| Crystal | Space group | System | Functional | Result |
|---|---|---|---|---|
| HfTa2Ge6 | C222 | (001) surface, 20.5 Å film | r2SCAN+rVV10 | D(E) averaged from about 0.2 eV below to about 0.2 eV above EF 0.433 states/eV per atom |
| Ga₃NAs₂ | I4̄m2 | - | DFT (PBE) | atomic volume 19.2 Å3/atom |